{"formula": "bare CoSi₂(111) slab whose topmost trilayer is Si–Co–Si", "case": "C atom (in CH3Al; bonded to 3 H and Al) of reacted AlMe3 (split into CH3Al (on Co and Si) and 2 × CH3 (on Si)), θ = 0.91 nm⁻²", "xc": "PBEsol ΔSCF on r²SCAN+rVV10 geometries", "remark": "its lab check passed, but had no case like this; other products may be lower", "C 1s core-level binding energy relative to EF (calibrated against one experimental peak) [eV]": 283.23}
{"formula": "Br/Si(111) at a coverage of one Br on every top-layer Si atom", "case": "etch step (*Si)3SiBr + H2O(g) → (*Si)2SiBr(OH) + *SiH (H2O breaking the Si-Si back bond), 1.15 nm² surface cell", "xc": "r²SCAN+rVV10", "r(Si–O) (newly formed bond, product) [Å]": 1.69, "r(Si–H) (newly formed bond, product) [Å]": 1.54}
{"formula": "Cu(100), with half a layer of Cl in fourfold hollows (c(2×2))", "case": "(dimethylamino)trimethylsilane adsorbed, 1.01 nm² supercell", "xc": "r²SCAN+rVV10", "shortest distance from the molecule's N to the surface's Cl [Å]": 3.16, "net molecular charge in the adsorbed state (Bader partitioning) [e]": 0.12}
{"formula": "reaction Al(CH3CH(CH2)CH3)2* → Al(CH3CH(CH2)CH3)* + CH3CH(CH2)CH3* on Al-terminated RuAl(100)", "xc": "RPBE//rev-vdW-DF2", "remark": "this method puts whole depositions too far uphill", "ΔrE for separately adsorbed species [eV]": 0.12}
{"formula": "amorphous InGaZnO4 (cooled at 270 K/ps)", "case": "In atom (bonded to 5 O at 2.08 to 2.38 Å), defect-free, quenched sample 7", "xc": "LAK on r²SCAN geometries", "remark": "such values missed their lab check, which had only other elements; a learned potential made the glass", "indium-115 quadrupolar coupling C_Q [MHz]": 220}
{"formula": "breakdown of CH₂CH already adsorbed on Al/Ir-terminated IrAl(110) into CH₂* and CH*", "xc": "r²SCAN+rVV10//rev-vdW-DF2", "remark": "the same calculation in rev-vdW-DF2 missed its lab check", "energy barrier for the surface reaction from the adsorbed initial state [eV]": 1.49}
{"formula": "amorphous WO3 with 4.1 OH per nm² (a model of tungsten's native oxide)", "case": "reaction O-[C3H9Si]* + MoO2Cl2 → O-MoOCl2(O[C3H9Si])* at a full inhibitor layer of (dimethylamino)trimethylsilane (bound by SiMe3(NMe2) + H* → SiC3H9* + C2H7N; 2.7 per nm²), 1.46 nm² cell, gas at 10 Pa", "xc": "transition-state theory on HSE06-D3(BJ)//r²SCAN+rVV10", "remark": "not checked against measurements; one patch of a glass that a learned potential made; the product can fall back, so it assumes a further step that takes 1 s; with estimated vibrations", "base-10 logarithm of the per-site net rate in s⁻¹ at 250 °C, assuming no competing reactions": -15.5, "base-10 logarithm of the per-site net rate in s⁻¹ at 400 °C, assuming no competing reactions": -12.9, "base-10 logarithm of the per-site net rate in s⁻¹ at 550 °C, assuming no competing reactions": -13.0}
{"formula": "(101) surface of α-cristobalite SiO₂ with 4.9 F/nm²", "case": "reaction Si* + F* + H(Me2amd)(g) → Si(Me2amd)* + HF(g) (Me2amd = N,N'-dimethylacetamidinate) at a top Si atom (originally bonded to 3 O and 1 F), 1.63 nm² surface cell", "xc": "r²SCAN+rVV10", "remark": "not checked against measurements", "ΔE of ligand uptake [eV]": 0.78}
{"formula": "isolated neutral He–Cr diatomic system", "case": "lowest-energy spin-unrestricted solution found", "xc": "scalar-relativistic r²SCAN", "number of spin-up minus spin-down electrons with the atoms 2.2 Å apart": 6, "number of spin-up minus spin-down electrons with the atoms 2.4 Å apart": 6, "number of spin-up minus spin-down electrons with the atoms 2.6 Å apart": 6, "number of spin-up minus spin-down electrons with the atoms 2.8 Å apart": 6}
{"formula": "intermediate minimum on the potential energy surface for the gas-phase ligand exchange Co(CH₂CHCH₂)(CO)₃ + AlCl₃ → CoCl(CO)₃ + Al(CH₂CHCH₂)Cl₂", "case": "singlet, with both the reactant and the product bonds", "xc": "PW6B95-D3(BJ)//ωB97X-D3(BJ)", "remark": "not checked against measurements", "ΔH(298 K) relative to separated reactants [kJ/mol]": -37.4}
{"formula": "Σ39 (752)[-111] symmetric tilt grain boundary in fcc Ir", "xc": "r²SCAN", "largest cavity radius, center to nearest nucleus [Å]": 2.31}
{"formula": "gas-phase reaction PH2(nPr) → PH3 + propene", "xc": "PBE0-D3(BJ)", "remark": "not checked against measurements", "enthalpy of activation, ΔH‡, at T = 298 K for one step [kJ/mol]": 280.5, "entropy of activation at 298 K and 1 bar (one step) [J/(mol K)]": 5}
{"formula": "CH₃C(C)C/Ru(0001)", "xc": "rev-vdW-DF2", "remark": "this method missed its lab check", "energy of formation from CH₄(g) and H₂(g) [eV]": 3.59}
{"formula": "WO₂Br/W(110)", "xc": "rev-vdW-DF2", "remark": "this method missed its lab check", "binding energy to the surface (negative if bound) [eV]": -5.37, "ΔE_form (ref. W(s), HBr(g), H₂O(g), H₂(g)) [eV]": -3.64}
{"formula": "the aqueous equilibrium [AsO2(OH)2]⁻ + H3PO4 ⇌ [As(HPO4)(OH)4]⁻", "case": "ligand, in any protonation state: phosphate", "xc": "PBE0-D3(BJ)/SMD//B3LYP-D4 with no outer waters", "remark": "not checked against measurements, and ωB97M-V/SMD's mean absolute error on binding constants is 8.1 log units", "log K at 25 °C": 1.7}
{"formula": "hydroxylated m-HfO₂(1̄11) slab with 2.3 singly coordinated and 2.3 bridge-bonded OH groups per nm² of surface", "case": "surface Hf atom (bonded to 6 O, and to Cl of the adsorbate; 1.8 Å below the adsorbate-free surface's top heavy atom; one of 3 alike) beside the adsorbed product of the step O-H* + MoCl5 → O-MoCl4* + HCl, θ = 0.76 nm⁻²", "xc": "PBEsol ΔSCF on r²SCAN+rVV10 geometries", "remark": "its lab check passed, but had no case like this; the product may have lower forms; less sure for a transition metal in a compound", "hafnium 4f7/2 core-electron binding energy shift (ΔCEBE) from the same level in the substrate [eV]": 0.21}